First-principles data

When the S_P defect in hexagonal tricopper phosphide (1 in 6) is calculated with r²SCAN (remark: doubtful: this method may have relaxed the cell to another structure than the given one), the density of states within about 0.4 eV of the Fermi level is 0.171 states/eV per atom.

When the Ti_Cr defect in TaCrB4 in P6/mmm (1 in 4) is calculated with HSE, the density of states within about 0.4 eV of the Fermi level is 0.182 states/eV per atom, the spin polarisation near the Fermi level is 16.34 %, the net spin moment of the cell is 8.149 μB and the largest spin moment on one atom is 2.819 μB.

When the Se_Mo defect in cubic BaMoO3 (1 in 8) is calculated with r²SCAN, the density of states within about 0.4 eV of the Fermi level is 0.365 states/eV per atom.

We ran BEEF-vdW on Zr3In in I4/mmm and found that its density of states within about 0.4 eV of the Fermi level is 0.989 states/eV per atom.

We ran OFR2 on FeCoAs4 in P2/m (remark: doubtful: the average over energy may be far from the value at the Fermi level itself, and can even change the other way) and found that its density of states within about 0.4 eV of the Fermi level is 0.296 states/eV per atom.

When the Si_Ge defect in antiperovskite Ca3GeN (1 in 8) is calculated with HSE, the density of states within about 0.4 eV of the Fermi level is 0.550 states/eV per atom.

We ran DFT-LDA on the Al_Sn defect (site 2 of 2) in ZrNbSn2S8 in Pm (1 in 8) and found that its density of states within about 0.4 eV of the Fermi level is 0.216 states/eV per atom.

When the Li_Hf defect in rock-salt hafnium(IV) carbide (1 in 16) is calculated with r²SCAN, the density of states within about 0.4 eV of the Fermi level is 0.240 states/eV per atom.

We ran r²SCAN on HfMoCN in P31m and found that its density of states within about 0.4 eV of the Fermi level is 0.414 states/eV per atom.

When Ge substituting for Al in CoNiCuAl in F-43m (1 in 8) is calculated with GGA-PBEsol, the density of states within about 0.4 eV of the Fermi level is 0.833 states/eV per atom.

When the Cu_Co defect in Heusler MnCo2Ge (1 in 16) is calculated with r²SCAN, the density of states within about 0.4 eV of the Fermi level is 0.311 states/eV per atom, the spin polarisation near the Fermi level is 61.44 %, the net spin moment of the cell is 42.03 μB and the largest spin moment on one atom is 3.363 μB.

We ran vdW-DF3-opt1 on CaZn2 in P63/mmc and found that its density of states within about 0.4 eV of the Fermi level is 0.469 states/eV per atom.

We ran GGA-PBEsol on the V_Sr^× defect (site 3 of 3) in Sr3CaFe4O12 in Amm2 (40-atom cell) and found that its density of states within about 0.4 eV of the Fermi level is 0.296 states/eV per atom, its spin polarisation near the Fermi level is -19.44 % and its largest spin moment on one atom is 2.519 μB.

When the P_S defect (4-fold site) in trivanadium tetrasulfide in P63/m (1 in 16) is calculated with HSE, the density of states within about 0.4 eV of the Fermi level is 0.277 states/eV per atom.

When the Cd_Mg defect in MgSc3Ir2 in P4/mmm (1 in 4) is calculated with GGA-PBEsol, the density of states within about 0.4 eV of the Fermi level is 0.580 states/eV per atom.

We ran vdW-DF-cx on the Ta_Nb defect in TiNbCo4Al2 in P-4m2 (1 in 4) and found that its density of states within about 0.4 eV of the Fermi level is 0.847 states/eV per atom.